First-principles data

| formula | symmetry | functional | calculated excess of the least direct gap over the band gap by DD-RSH-CAM [eV] |
|---|---|---|---|
| Ga2Mg2S3Te2 | P-3m1 | DD-RSH-CAM with spin-orbit coupling | 0.93 |